formula	case	method	remark	min. Co–Co NN distance [Å]	min. Co-to-Al NN distance [Å]	min. Al–Al NN distance [Å]
Co35Al65 with an amorphous structure	melt-quenched, begun with parallel moments	DFT-PBEsol	a learned potential made the glass	2.25	2.23	2.45